- Y₃P₂Se in #12: r²SCAN energy of formation -2.01 eV per atom
- Cd₃V₂O₈ (cadmium orthovanadate) in #12: r²SCAN+U energy of formation -1.97 eV per atom
- P4Se5 in P21: r²SCAN+rVV10 energy of formation -0.06 eV per atom
- Sr2Pd2Sn in Fdd2: r²SCAN energy of formation -0.79 eV per atom